Calculated properties

[DFT-r2SCAN] Co4 Ni3 Pd1(010) surface (C2/m, no. 12), 3.8 Å film: magnetic moment = 1.4 Bohr magnetons per atom
[vdW-DF-cx] Ca2GaSi (Amm2): electronic density of states near the Fermi level (within about 0.2 eV) = 0.332 states/eV per atom, Fermi-surface average of v_F = 4.212 10⁵ m/s
[r2SCAN+rVV10] Co1 Mn4 Ti5(110) surface (P4/mmm, no. 123), 4.2 Å film (remark: doubtful): electronic density of states near the Fermi level (within about 0.2 eV) = 0.827 states/eV per atom, spin polarization near the Fermi level = -53.24 %, largest atomic spin magnetic moment = 3.331 μ_B
[MS1] Cu2 S3 Sn1 (Cmc2_1, no. 36) (remark: doubtful: it includes the strain energy of another functional's geometry): formation energy per atom = -0.3 eV per atom [lab value: Cu2 S3 Sn1 (phase not stated): formation enthalpy = -263.79 kJ/mol (298 K, from measured reaction enthalpy plus reference data)]
[DFT-HSE06] Li1 S2 Y1 (I4_1/amd, no. 141): formation energy per atom = -2.1 eV per atom
[PET-OMat-S (machine-learned potential)] HfZrCoSi2 (I-4m2), (100) surface, 3.8 Å film: surface energy γ = 1.5 J m⁻²
[DFT-r2SCAN] ordered Sn0.5Ge0.5Te (Fdd2, no. 43): calculated E_g^dir = 0.524 eV
[rev-vdW-DF2] high-temperature BaSiO3: calculated maximum bandgap in the neighbourhood of the Fermi energy = 4.613 eV, calculated energy separation between the highest filled and lowest empty states = 4.613 eV
[PET-OMat-S (machine-learned potential)] Hf2Nb2CN3 (P2/m): bulk modulus = 256 GPa
[DFT-HSE06] Al1 Li1 Se2(110) surface (I-42d, no. 122), 10.3 Å film: surface energy γ = 0.5 J m⁻²
[PET-OMAD-S (machine-learned potential)] ordered Sn0.25Ge0.75S0.5Te0.5 (Pm, no. 6), Sb replacing Ge (Sb_Ge) (next to 1 S), 1 in 12: ΔE_sub = 0.4 eV
[DFT-PBEsol] In1 La2 O6 Sc1 (P2_1/c, no. 14), Pb replacing In (Pb_In), 1 in 4: ΔE_sub = 2.9 eV
[DFT-PBEsol] Au5 Cu4 Mg1 (P4/mmm, no. 123), neutral Cu antisite on the Mg site (Cu_Mg), 40-atom cell: electronic density of states near the Fermi level (within about 0.4 eV) = 0.292 states/eV per atom
[MACE-MPA-0 (machine-learned potential)] MgZn2-type YbCd2: volume per atom = 26 Å³/atom
[DFT-r2SCAN] Hf2Ru6C (Fm-3m): formation energy per atom = -0.4 eV per atom
[PBEsol+DMFT] Co2 Ni3 Pt5 (C2/m, no. 12): maximum long-time d-shell magnetic moment in the paramagnetic phase = 1.384 μ_B, maximum equal-time d-shell moment = 1.834 μ_B, quasiparticle mass renormalisation = 2.309